Calculated properties

Within r2SCAN-D4/SMD//B3LYP-D4 with no outer waters and a literature proton hydration energy, the aqueous equilibrium [PtCl2(H2O)2] ⇌ [PtCl2(OH)(H2O)]⁻ + H⁺ (remark: the same calculation in ωB97M-V/SMD missed its lab check; the method's mean absolute error on like measurements is 4.0 log units) is found to have a pKa at 25 °C of 4.0.
Within r2SCAN-D4/SMD//B3LYP-D4 with no outer waters and a literature proton hydration energy, the dissociation of [Cu(C<sub>2</sub>H<sub>3</sub>O<sub>2</sub>)(H<sub>2</sub>O)<sub>5</sub>]⁺ into [Cu(C<sub>2</sub>H<sub>3</sub>O<sub>2</sub>)(OH)(H<sub>2</sub>O)<sub>3</sub>], H<sub>2</sub>O and H⁺ in water (ligand, in any protonation state: acetate) (remark: the same calculation in ωB97M-V/SMD missed its lab check; the method's mean absolute error on like measurements is 4.0 log units) is found to have a pKa at 25 °C of 6.4.
Within DLPNO-CCSD(T)/CBS//B3LYP-D4 plus ωB97M-V/SMD solvation with no outer waters and a literature proton hydration energy, the aqueous equilibrium [TiCl3(OH)(H2O)2] ⇌ [TiOCl3(H2O)2]⁻ + H⁺ (remark: the same calculation in ωB97M-V/SMD missed its lab check; the method's mean absolute error on like measurements is 4.4 log units) is found to have a pKa at 25 °C of -7.2.
Within r2SCAN-D4/SMD//B3LYP-D4 with 12 explicit outer waters, the aqueous equilibrium [CoCl5(H2O)]²⁻ ⇌ [CoCl5(OH)]³⁻ + H⁺ (remark: the same calculation in ωB97M-V/SMD missed its lab check; the method's mean absolute error on like measurements is 2.6 log units; a species may have a lower form; a closed shell was kept, though an open one is lower; a species often fell apart among outer waters) is found to have a pKa at 25 °C of 6.6.
Within ωB97M-V/SMD//B3LYP-D4 with no outer waters and a literature proton hydration energy, the aqueous equilibrium [Zn(C2H7O7P2)(H2O)4]⁺ ⇌ [Zn(C2H6O7P2)(H2O)4] + H⁺ (ligand, in any protonation state: 1-hydroxyethane-1,1-diphosphonate) (remark: this method missed its lab check; the method's mean absolute error on like measurements is 4.1 log units) is found to have a pKa at 25 °C of -2.4 and a standard Gibbs energy of reaction at 25 °C of -13.4 kJ/mol.
Within ωB97M-V/SMD//B3LYP-D4 with 12 explicit outer waters, the aqueous equilibrium [YF4(H2O)3]⁻ ⇌ [YF4(OH)(H2O)]²⁻ + H2O + H⁺ (remark: this method missed its lab check; the method's mean absolute error on like measurements is 1.6 log units) is found to have a pKa at 25 °C of 11.5 and a standard Gibbs energy of reaction at 25 °C of 65.5 kJ/mol.
Within PBE0-D3(BJ)/SMD//B3LYP-D4 with no outer waters and a literature proton hydration energy, the aqueous acid–base equilibrium [Sb(C<sub>6</sub>H<sub>4</sub>O<sub>2</sub>)(OH)(H<sub>2</sub>O)] ⇌ H⁺ + [Sb(C<sub>6</sub>H<sub>4</sub>O<sub>2</sub>)(OH)<sub>2</sub>]⁻ (ligand, in any protonation state: catecholate) (remark: the same calculation in ωB97M-V/SMD missed its lab check; the method's mean absolute error on like measurements is 4.1 log units) is found to have a pKa at 25 °C of 8.9.
Within ωB97M-V/SMD//B3LYP-D4 with 12 explicit outer waters plus a DLPNO-CCSD(T) correction found without them, the dissociation C<sub>8</sub>H<sub>6</sub>O<sub>4</sub> ⇌ C<sub>8</sub>H<sub>5</sub>O<sub>4</sub>⁻ + H⁺ in water (ligand, in any protonation state: phthalate) (remark: the method's mean absolute error on like measurements is 1.0 log units) is found to have a pKa at 25 °C of 3.2.
the aqueous equilibrium [Ni(H2O)6]³⁺ ⇌ [Ni(OH)(H2O)5]²⁺ + H⁺ was studied in LC-ωPBE-D3(BJ)/SMD//B3LYP-D4 with no outer waters and a literature proton hydration energy (remark: the same calculation in ωB97M-V/SMD missed its lab check; the method's mean absolute error on like measurements is 4.1 log units; a ligand is largely a radical, so the oxidation state is only formal), where its pKa at 25 °C equals -16.0.
Within ωB97M-V/C-PCM//B3LYP-D4 with no outer waters and a literature proton hydration energy, the aqueous acid–base equilibrium [Pd(OH)<sub>4</sub>(H<sub>2</sub>O)<sub>2</sub>] ⇌ H⁺ + [Pd(OH)<sub>5</sub>(H<sub>2</sub>O)]⁻ (remark: the same calculation in ωB97M-V/SMD missed its lab check) is found to have a pKa at 25 °C of 6.1.
the deprotonation of [Ru(CH<sub>3</sub>N<sub>5</sub>)(OH)(H<sub>2</sub>O)<sub>4</sub>]²⁺ in water to give [Ru(CH<sub>3</sub>N<sub>5</sub>)(OH)<sub>2</sub>(H<sub>2</sub>O)<sub>3</sub>]⁺ and H⁺ (ligand, in any protonation state: 5-aminotetrazolate) was studied in PBE0-D3(BJ)/SMD//B3LYP-D4 with 12 explicit outer waters (remark: the same calculation in ωB97M-V/SMD missed its lab check; the method's mean absolute error on like measurements is 2.2 log units), where its pKa at 25 °C equals 2.2.
Within ωB97M-V/SMD//B3LYP-D4 with 12 explicit outer waters, the aqueous equilibrium [VO(OH)3] ⇌ [VO2(OH)2]⁻ + H⁺ (remark: this method missed its lab check; the method's mean absolute error on like measurements is 1.6 log units) is found to have a pKa at 25 °C of 2.2 and a standard Gibbs energy of reaction at 25 °C of 12.5 kJ/mol.